Within HSE06 ΔSCF on r2SCAN+rVV10 geometries, an O atom (in a molecule with no bond to the surface; bonded to C; accepting 2 H bonds from O) of intact adsorbed acetic acid on OH-terminated α-cristobalite SiO2(101) bearing 4.9 single Si–OH groups per square nanometer (0.61 nm⁻² coverage) (remark: its lab check passed, but had no case like this) is found to have an EB(O 1s) (adsorbate-free surface E_vac = 0, calibrated to one experimental line) of 538.28 eV and an O 1s core-level shift with respect to the substrate line of 0.33 eV. Within PBEsol ΔSCF on r2SCAN+rVV10 geometries, an O atom (in C9H21HfO3; bonded to C and Hf) of the adsorbed product of the step O-H* + Hf(OiPr)4 → O-Hf(OiPr)3* + iPrOH on hydroxylated monoclinic HfO2(-111), with 2.3 terminal OH and 2.3 bridging OH per nm² (coverage 0.76 per nm²) (remark: its lab check passed, but had no case like this; the product may have lower forms) is found to have an EB(O 1s) (adsorbate-free surface E_vac = 0, calibrated to one experimental line) of 536.49 eV and an O 1s core-level shift with respect to the substrate line of 1.14 eV. Within HSE06 ΔSCF on r2SCAN+rVV10 geometries, an O atom (bonded to H and C, and to Al of the surface) of intact adsorbed iPrOH on clean α-Al2O3(0001) surface (0.73 nm⁻² coverage) is found to have an EB(O 1s) (adsorbate-free surface E_vac = 0, calibrated to one experimental line) of 539.79 eV and an O 1s core-level shift with respect to the substrate line of 4.55 eV.